Simulation summary

We ran harmonic transition-state theory on r²SCAN+rVV10//rev-vdW-DF2 on the surface reaction SiH2OCH3_ads → CH3O_ads + SiH2_ads on NbSi2(10-12), Si termination (remark: the same calculation in rev-vdW-DF2 missed its lab check on barriers; the surface itself rearranges) and found that its log10 k_fwd (s⁻¹) at 200 °C is 11.6, its log10 k_fwd (s⁻¹) at 300 °C is 11.9 and its log10 k_fwd (s⁻¹) at 400 °C is 12.1.
We ran rev-vdW-DF2 on CH3I adsorbed on Rh(111) (remark: this method missed its lab check on binding energies) and found that its harmonic-oscillator adsorption free energy at 10 Pa, 200 °C is -0.08 eV, its harmonic-oscillator adsorption free energy at 10 Pa, 300 °C is 0.14 eV and its harmonic-oscillator adsorption free energy at 10 Pa, 400 °C is 0.35 eV.